compound  system  method  nearest Ru neighbor distance of the Mg solute [angstrom]  Bader charge of the magnesium solute [e]  V$_{Vor}$(Mg solute) [Å3]
Mg atom at the [1$\bar{1}$00]-axis symmetric tilt grain boundary on the (11$\bar{2}$3) plane of hcp Ru  most stable solute configuration, Γ = 1/0.83 atoms/nm²  r²SCAN  2.69  1.60  16.1